An ordered alloy with Ga substituting for 1 of 8 Al atoms in AlN [P6₃mc] (B4 parent lattice, cell formula Al₇GaN₈, cell symmetry P3m1, total charge 0) was studied in RPBE, where its lattice constant a_avg expressed for the parent unit cell equals 3.157 Å and its average c-axis length normalized to the host unit cell equals 5.080 Å.